Calculated properties

Within r²SCAN, Zr3O3N2 in Cmcm is found to have a calculated Kane parameter E_p for the transition across the lowest direct bandgap of 1.68 eV.